Computed values

compound & space group & system & method & N(E) within ~0.2 eV of EF [states/eV per atom] \\
\hline
Ti2TaNbC3 & R3m & - & SG4 & 0.565 \\
Nb2Ru6B & Fm-3m, No. 225 & - & r2SCAN+D3(BJ)-ATM & 0.604 \\
Hf4NbC2N3 (110) & I4mm, No. 107 & 9.0 Å film & PBEsol & 0.294 \\
CaRh2GaGe & I4mm, No. 107 & - & HSE06 & 0.329 \\